First-principles data

SnInV₆ [Pm3̄, cubic] was studied in DFT (PBEsol), where its DOS near E_F (about ±0.2 eV) equals 1.811 states/eV per atom.
La4PtCu2Pd [Pmm2] was studied in HSE12s, where its DOS near E_F (about ±0.2 eV) equals 0.798 states/eV per atom.
Within HSE06 hybrid DFT, SnZnRb₂Te₄ [I4̄2m, tetragonal] is found to have a computed minimum direct energy gap of 1.927 eV and a harmonic mean of the directional hole effective masses of 0.681 m₀.
Within DFT-LDA, Al₄NiPt₂ [R3̄m, rhombohedral] is found to have a formation energy of -0.9 eV per atom.
Within DFT (PBEsol), Nb₃ZrSi₂ [Fmm2, orthorhombic] is found to have a DOS near E_F (about ±0.2 eV) of 0.668 states/eV per atom.
W2Si3Ge [Amm2] was studied in r2SCAN meta-GGA, where its formation energy equals 0.1 eV per atom.
K3Ag2AuAs2 [C2/m] (-1.2% biaxial strain in the (001) plane) was studied in DFT (PBEsol), where its electron effective mass equals 0.19 m₀.
Within r2SCAN meta-GGA, SnCdCu₂Te₄ [I4̄, tetragonal] is found to have an energy relative to the I4̄2m ordering of 3.428 meV/atom.